Calculations on a surface O atom (bonded to 3 Hf; 3.2 Å below the adsorbate-free surface's top heavy atom; one of 2 alike) beside intact adsorbed SiMe3(NMe2) on fluorinated monoclinic HfO2(-111), with 18.3 F per nm² (coverage 0.76 per nm²) with r2SCAN on r2SCAN+rVV10 geometries (remark: the surface is metastable, as it has a lower form; a bond of the surface opens) yield a Bader charge of O (ground state) of -1.25 e, a Bader charge of O (with the core hole, counting its charge) of -0.76 e and a range of the initial-state O 1s shifts over the like atoms (highest less lowest) of 0.14 eV. Calculations on a surface O atom (bonded to H and 2 Al, and to Ti of the adsorbate; donating 2 H bonds to O; 0.1 Å below the adsorbate-free surface's top heavy atom) beside the adsorbed product of the step O-H* + O-TiCl3* → (O)2TiCl2* + HCl (earlier: TiCl4 binds at O-H and loses Cl as HCl) on hydroxylated α-Al2O3(0001), with 15.3 bridging OH per nm² (coverage 0.73 per nm²) with r2SCAN on r2SCAN+rVV10 geometries (remark: the product may have lower forms) yield a Bader charge of O (ground state) of -1.49 e and a Bader charge of O (with the core hole, counting its charge) of -0.95 e. Calculations on a surface O atom (bonded to H and Si, and to Al of the adsorbate; donating an H bond to O; 0.1 Å below the adsorbate-free surface's top heavy atom) beside intact adsorbed AlMeCl2 on α-cristobalite SiO2 (101) with silanol number α_OH = 4.9 nm⁻² (single silanols) (areal coverage of 0.61 per square nanometer) with r2SCAN on r2SCAN+rVV10 geometries yield a Bader charge of O (ground state) of -1.55 e and a Bader charge of O (with the core hole, counting its charge) of -0.95 e.